At the r2SCAN ΔSCF level, an In atom (with a share of the trapped electrons; neighbours O at 2.15, 2.18, 2.20, 2.27 and 2.31 Å; nearest metal Zn at 2.62 Å; 2.53 Å from the defect) at interstitial H (charge -1; as a hydroxyl; nearest metals Ga at 2.4 Å, In at 2.5 Å, Ga at 2.5 Å, Zn at 2.6 Å and Zn at 2.6 Å) in amorphous phase of In-Ga-Zn-O with 5:1:6 cation stoichiometry (remark: not checked against measurements; a learned potential made the glass; it may ionize in a larger cell; metals trap two of the electrons, and in HSE06 such forms are almost never as stable as charge +1; includes a lasting rearrangement of the glass; without the cell's charged background, about 0.2 eV higher per unit of positive charge) shows a ΔEB(In 3d) with respect to the pristine-film In average of -0.60 eV.
At the harmonic transition-state theory on r2SCAN+rVV10//rev-vdW-DF2 level, the Al(CH3)2Cl* → Al(CH3)Cl* + CH3* step on Al-terminated Al3Ta(110) already holding 8.6 CH3* per nm² (surface cell area 1.4 nm²) (remark: the same calculation in rev-vdW-DF2 missed its lab check on clean surfaces' barriers; the layer has a lower arrangement that the search missed; the layer rearranges into a higher form than its reference, and a lower one may exist; may be too fast, as any rise to the separated fragments isn't counted) shows a log10(kf/s⁻¹) at 200 °C of -20.4, a log10(kf/s⁻¹) at 300 °C of -15.2, a log10(kf/s⁻¹) at 400 °C of -11.5 and a log10 of the reactive sticking coefficient at 300 °C, neglecting site blocking by the layer of -27.4.
At the r2SCAN meta-GGA level, the (N_O–H_i) defect complex in cubic Sc2O3 in Ia-3 (ground-state configuration in each charge state) (remark: the pair may not be bound; not checked against measurements) shows a transition level (3+/0) above Ev of 0.57 eV, a linear pressure coefficient of ε(+3/0) − E_VBM of -14 meV/GPa and a pressure coefficient of the (+3/0) transition level relative to the conduction band, as depth below the CBM of 22 meV/GPa.
According to HSE06-D3(BJ)//r2SCAN+rVV10, the reaction LaCl3(NH3)* + 3 H* (on O) → La vacancy holding 3 H + LaCl3(NH3)(g) at a top La atom (originally bonded to 6 O) on clean hexagonal La2O3(0001) surface (1.20 nm² surface cell) (remark: not checked against measurements; a state may be metastable; the last uptake includes an O atom's return to its site) has a desorption energy of the etching product of 5.13 eV.
At the rev-vdW-DF2 level, CH2C(O)CHC(CH2)O(ads) → CH2C(O)CHC(CH)O(ads) + H(ads) on RuAl(110) with mixed Al/Ru termination (remark: this method missed its lab check) shows a forward barrier Ea,fwd, referenced to the adsorbed reactant of 0.29 eV.
At the PBE0-D3(BJ)//ωB97X-D3(BJ) level, the gas-phase abstraction Rh(MeCp)(chd) + OH → Rh(cyclo[CH2CHCHCHCHCH])(MeCp) + H2O (chd: 1,3-cyclohexadiene) (remark: the same calculation in ωB97M-V missed its lab check on activation energies; part of the path wasn't followed, so the barrier may be higher) shows an activation enthalpy ΔH‡ at 298 K for the doublet pathway from isolated reactants of -72.2 kJ mol⁻¹.
According to PBE0-D3(BJ)/SMD//B3LYP-D4, the breaking of the Hf-O bond in a cluster model of HfO2, HfF3-OHf(OH)3, on reaction with HF in the aqueous phase (3 extra explicit H2O, [etchant] = 1 M, incoming ligand coordinates to the metal first) (remark: this method missed its lab check; includes the metal's uptake of water; the metal may hold too few waters; forms with a further bridge, which can be much lower, were left out) has a Gibbs free energy of the reactant complex relative to the separated reactants at 25 °C of -88.2 kJ mol⁻¹, a Gibbs energy of activation for TS1 measured from the separated reactants (Hf-F formation and H transfer, 25 °C) of -60.0 kJ mol⁻¹, a G(intermediate) − G(separated reactants) at 25 °C (bond intact, new non-aqua ligand on the metal) of -141.1 kJ mol⁻¹, a ΔG‡(TS2) with respect to the separated reactants for Hf–O bond scission at 25 °C of -82.8 kJ mol⁻¹ and a Gibbs energy ΔG of the post-reactive complex relative to the reactants at infinite separation (25 °C) of -107.4 kJ mol⁻¹.
At the ωB97M-V/SMD//B3LYP-D4 with no outer waters level, [Ce(C6H4NO2)(H2O)7]2+ in water (capped square antiprismatic, doublet, ligand bound by 1 carboxyl O and 1 ring N; ligand, in any protonation state: picolinate) shows a WBI of the Ce–O bond to the ligand's carboxyl group of 0.42, a ligand ring N–Ce Wiberg bond order of 0.30, a WBI_min(Ce–OH2) of 0.27 and a largest Ce–O(water) Wiberg bond index of 0.29.